Simulation summary

HISS predicts that a complex of a niobium substitutional on hafnium and an oxygen vacancy defect in monoclinic HfO2 [P2_1/c, #14] (O site, CN = 3 (Hf), d_avg = 2.08 Å, M = 1 μB (q = +2), 0 μB (q = +1)) (remark: a lower electronic state was found; from an extrapolated curve; such barriers missed their lab check, and real ones can be far lower) has a classical activation energy for electron capture at charge +2, from the CC diagram of 0.33 eV.